DFT results

gas-phase dissociation Ir(Me-amd) → Ir + Me-amd, Me-amd: N,N'-dimethylacetamidinato by r2SCAN-D4//ωB97X-D3(BJ) (remark: not checked against measurements; includes a large, rough spin-orbit shift) → bond strength (BDE, 0 K) 3.02 eV
gas-phase dissociation VCp → V + Cp by r2SCAN-D4//ωB97X-D3(BJ) (remark: not checked against measurements; a ground state's spin is unsure) → bond strength (BDE, 0 K) 4.01 eV
gas-phase dissociation AlCl(NEt2) → AlCl + NEt2 by ωB97M-V//ωB97X-D3(BJ) (remark: not checked against measurements) → bond strength (BDE, 0 K) 1.64 eV
gas-phase dissociation HfCpMe3 → HfMe3 + Cp by ωB97M-V//ωB97X-D3(BJ) (remark: not checked against measurements) → bond strength (BDE, 0 K) 4.79 eV